[PET-MAD-S 1.6 (machine-learned potential)] W2GeSi3 (space group Amm2): compression modulus = 194 GPa
[DFT (PBEsol)] anti-Ruddlesden-Popper Sr4Sb2O (space group I4/mmm): compression modulus = 45 GPa
[DFT (PBE)] RhNiAl2 (space group P4/mmm): compression modulus = 176 GPa
[DFT (PBEsol)] Na3PN2O6 (space group Imm2, orthorhombic): compression modulus = 25 GPa
[PET-OMAD-S (machine-learned potential)] TiNbGeSi3 (space group C2, monoclinic): compression modulus = 146 GPa
[PET-OMAD-S (machine-learned potential)] HfWCN (space group P31m, trigonal): compression modulus = 284 GPa
[PET-MAD-S 1.6+D3(BJ) (machine-learned potential)] calcium zirconium sulfide (space group R32, rhombohedral): compression modulus = 72 GPa
[PET-MAD-S 1.6 (machine-learned potential)] Li3TlTe2Se (space group P4/mmm): compression modulus = 30 GPa